Computed values

tetragonal CaGeN₂(110) covered by orthorhombic MoO₃(100) by r2SCAN+rVV10 => work of separation (WoS) 0.669 J/m^2, shortest nearest-neighbor distance across the interface 2.35 Å, dipole potential step across the interface 2.11 eV
cubic CoSi₂(111) covered by hexagonal Cr₂AlC(0001) by r2SCAN+rVV10 => work of separation (WoS) 4.41 J/m^2, shortest nearest-neighbor distance across the interface 2.27 Å, work function of Cr₂AlC minus that of CoSi₂ -0.513 eV
rhombohedral RbHoO₂(101̄1)/tetragonal BaTiO₃(110) heterojunction by r2SCAN+rVV10 with HSE06 band edges (remark: 4f levels left out) => VBO (RbHoO₂ relative to BaTiO₃) -0.472 eV, CBO (RbHoO₂ relative to BaTiO₃) 1.31 eV
P-6m2 ZrTe(11-20) on C2/c ZnSiO3(110), fit 2 by r2SCAN+rVV10 => shortest nearest-neighbor distance across the interface 2.19 Å, dipole potential step across the interface -0.504 eV